| Compound | Space group | Case | Functional | Result |
|---|---|---|---|---|
| Ba5P2OSe | Cmc21 | - | r2SCAN+rVV10 | elastic stiffness C44 11.3 GPa; elastic stiffness C55 23.6 GPa; elastic stiffness C66 17.0 GPa |
| C7H4CuNS2 | I-4, No. 82 | - | r2SCAN + spin-orbit coupling | valence-band spin splitting Δv 0.00 meV; spin splitting of the conduction band 0.00 meV |
| KAu(N3)4 | C2/c | - | r²SCAN | average net Bader charge per K atom 0.91 e; average net Bader charge per Au atom 0.98 e; average net Bader charge per N atom -0.16 e |
| C3H6F3O3SSe2 | P-1, No. 2 | - | r2SCAN+rVV10 | EFG tensor eigenvalue Vzz for S 2.68 ×10²¹ V/m²; quadrupole asymmetry parameter for sulfur 0.06; magnitude of CQ(S) 4.49 MHz; position of the highest-frequency peak in the sulfur NQR spectrum 2.25 MHz |
| AuSe2 | P2_1/m, No. 11 | - | r²SCAN | dip position in the reflection spectrum 740 nm; reflectance R(λ_dip) 43 % |
| ORhSc3 | I4/mcm, No. 140 | - | r²SCAN | real part of the dielectric function at 633 nm 5.2; imaginary part of the dielectric function at 633 nm 10 |
| FeMo2O8Tl | Pnma, No. 62 | - | r2SCAN+U | minimum Mo–O interatomic distance 1.72 Å; minimum Fe–O interatomic distance 1.98 Å; minimum Tl–O interatomic distance 2.67 Å |
| Cu3IrY4 | Pmm2, No. 25 | 193Ir Mössbauer spectrum | r²SCAN | iridium isomer shift referenced to metallic iridium 2.20 mm/s |